Crystal  System  Theory  Remark  IIR lost per cell (one line of equal height) [km/mol]
SiO2(101) (α-cristobalite, 4.9 single silanols/nm²)  loss peak (mostly the umbrella of CH3 bonded to Si) in the infrared difference spectrum (after less before, reacting groups only, field normal to the surface, 20 cm-1 line width) of the step O-SiMe3* + SiH(NMe2)3 → O-SiH(NMe2)2* + SiMe3(NMe2) (earlier: SiMe3(NMe2) binds at O-H and loses NMe2 as HNMe2), cell area 1.6 nm²  r2SCAN+rVV10  not checked against measurements; the product may have lower forms  12